Simulation summary

## monoclinic zirconium(IV) oxide in P21/c, N_O, charge 0, spin 1/2, on the O site with 3 Zr at a mean 2.09 Å, about C1 symmetry, nucleus: Zr with 6 O at 2.04 to 2.27 Å and 1 N at 2.20 Å, 2.2 Å from the atom with the most spin
HSE06 results
remark: this charge is never the stable one; the isotropic part is numerically unsure by about 3 MHz; the isotropic part lacks core polarization
principal ⁹¹Zr hyperfine value (smallest in size): 8.60 MHz
principal ⁹¹Zr hyperfine value (middle in size): 9.69 MHz
principal ⁹¹Zr hyperfine value (largest in size): 10.8 MHz